gas-phase dissociation Si(OH)(OtBu)3 → Si(OtBu)3 + OH | r²SCAN-D4//ωB97X-D3(BJ) (remark: not checked against measurements) | bond dissociation energy at 0 K 5.63 eV
dissociation of V(O)H$_2$ into V(O)H and H in the gas phase | ωB97M-V//ωB97X-D3(BJ) (remark: not checked against measurements) | bond dissociation energy at 0 K 2.36 eV
dissociation of gaseous WO$_2$(OH) into WO$_2$ and OH | B2GP-PLYP-D3(BJ)//ωB97X-D3(BJ) (remark: not checked against measurements) | bond dissociation energy at 0 K 5.33 eV
dissociation of NbO(NH$_2$) into Nb(NH$_2$) and O in the gas phase | r²SCAN-D4//ωB97X-D3(BJ) (remark: not checked against measurements) | bond dissociation energy at 0 K 7.32 eV
gas-phase dissociation TeCl(NHMe) → Te(NHMe) + Cl | PBE0-D3(BJ)//ωB97X-D3(BJ) (remark: not checked against measurements) | bond dissociation energy at 0 K 2.78 eV
dissociation of CoOF into CoF and O in the gas phase | PBE0-D3(BJ)//ωB97X-D3(BJ) (remark: not checked against measurements; a ground state's spin is unsure) | bond dissociation energy at 0 K 4.38 eV
gas-phase dissociation AlCl3(thf) → AlCl2(thf) + Cl, thf: tetrahydrofuran | B2GP-PLYP-D3(BJ)//ωB97X-D3(BJ) (remark: not checked against measurements) | bond dissociation energy at 0 K 5.35 eV
gas-phase dissociation Ge(vinyl)4 → Ge(vinyl)3 + C2H3 | PBE0-D3(BJ)//ωB97X-D3(BJ) (remark: not checked against measurements) | bond dissociation energy at 0 K 3.49 eV
the gas-phase dissociation CHF2Cl → CHFCl + F | CCSD(T)//ωB97X-D3(BJ) (remark: not checked against measurements) | bond dissociation energy at 0 K 5.04 eV
gas-phase dissociation ZrF(NMe2) → ZrF + NMe2 | PBE0-D3(BJ)//ωB97X-D3(BJ) (remark: not checked against measurements; a ground state's spin is unsure) | bond dissociation energy at 0 K 3.99 eV
gas-phase dissociation Rh(CO)(PMe3) → Rh(PMe3) + CO | PBE0-D3(BJ)//ωB97X-D3(BJ) (remark: not checked against measurements) | bond dissociation energy at 0 K 1.90 eV
dissociation of gaseous Pb(OH) into Pb and OH | B2GP-PLYP-D3(BJ)//ωB97X-D3(BJ) (remark: not checked against measurements; an atom's spin-orbit lowering may be too small) | bond dissociation energy at 0 K 2.87 eV
the gas-phase dissociation OSiMe3 → Si(O)Me2 + CH3, parent molecule: trimethylsiloxyl radical | r²SCAN-D4//ωB97X-D3(BJ) (remark: not checked against measurements) | bond dissociation energy at 0 K 1.06 eV
the gas-phase dissociation GeCl(NMe2) → Ge(NMe2) + Cl | r²SCAN-D4//ωB97X-D3(BJ) (remark: not checked against measurements) | bond dissociation energy at 0 K 4.21 eV
gas-phase dissociation Nb(NtBu)(OH)3 → Nb(OH)3 + NtBu | B2GP-PLYP-D3(BJ)//ωB97X-D3(BJ) (remark: not checked against measurements; a ground state's spin is unsure) | bond dissociation energy at 0 K 6.00 eV
gas-phase dissociation IrCp(CO)(PMe3) → IrCp(CO) + PMe3 | B2GP-PLYP-D3(BJ)//ωB97X-D3(BJ) (remark: not checked against measurements; a ground state's spin is unsure) | bond dissociation energy at 0 K 3.53 eV